DFT results

DFT-r2SCAN predicts that La2Y2PSbBi2 (P2/m) has an average distance from Y to its 6 nearest neighbors of 3.161 angstrom.

DFT (LDA) gives GaRbGeCl6 (P312) a V/N of 27.9 Å³/atom.

HSEsol predicts that CaInVF6 (P312) (-2.25% uniaxial strain along [0001]) has a computed bandgap energy of 3.15 eV.

DFT (LDA) predicts that PtLi2H6 (Fm-3m) (under biaxial strain of +3.6% in the (001) plane) has a total (electronic + ionic) dielectric constant of 12.2.

DFT-r2SCAN gives B4 MgSe (-0.75% [11-20] uniaxial strain) a mean ε_trans of 0.257 %.

DFT-PBEsol predicts that Ag4Al (Cmmm) has a min. optical phonon freq. at Γ (imag. as negative) of 57.10 1/cm.

DFT-PBEsol predicts that ZnHgSe2 (I-42d) has a min. optical phonon freq. at Γ (imag. as negative) of 30.11 1/cm, an average κ_L at 300 K of 1.712 W/mK, an in-plane (⊥ c) lattice thermal conductivity at 300 K of 1.722 W/mK, a c-axis component of the lattice thermal conductivity tensor at 300 K of 1.692 W/mK and an average lattice thermal conductivity of the isotopically pure crystal at 300 K of 1.722 W/mK.

DFT-r2SCAN predicts that Cd6S4SeTe (P3m1) has a min. optical phonon freq. at Γ (imag. as negative) of 20.13 1/cm, an average κ_L at 300 K of 4.015 W/mK, an in-plane (⊥ c) lattice thermal conductivity at 300 K of 4.552 W/mK and an average lattice thermal conductivity of the isotopically pure crystal at 300 K of 4.101 W/mK.

DFT-PBEsol predicts that Ga3AlSb4 (Amm2) (remark: without LO-TO splitting) has an ω_max(Γ) of 320 1/cm.

DFT-PBEsol predicts that MgBe2ZnS4 (P-42m) (+2% biaxial strain in the (001) plane, other dimensions held) (remark: without LO-TO splitting) has an ω_max(Γ) of 533 1/cm.

CHGNet 0.3.0 (machine-learned potential) gives Na2Fe2OSe2 (I4/mmm) a Hill-averaged shear modulus G_H of 11.46 GPa, an E_VRH of 31.98 GPa, an elastic stiffness coefficient c11 of 90.07 GPa, an elastic stiffness coefficient c12 of 62.71 GPa, an elastic stiffness coefficient c13 of 29.96 GPa and an elastic stiffness coefficient c33 of 59.17 GPa.

PBEsol+DMFT predicts that BaMn2BiAs (I4mm) (remark: not the ground state) has a largest local d moment surviving at long times in the paramagnet of 3.105 Bohr magnetons and a maximum short-time (τ = 0) d-shell moment of 3.354 Bohr magnetons.